DFT results

r²SCAN+rVV10 predicts that the reaction SiMe2(tBu)(NMe2) → SiMe2(tBu)* + NMe2* (SiMe2(tBu)(NMe2) = (tert-butyl)(dimethylamino)dimethylsilane) on TiN (100), bare (simulation cell cross-section 1.16 nm²) has a q$_B$(reacting Ti, TS) from Bader charge analysis of 1.97 e, a q$_B$(reacting Si, TS) from Bader charge analysis of 2.13 e and a q$_B$(reacting N, TS) from Bader charge analysis of -1.13 e.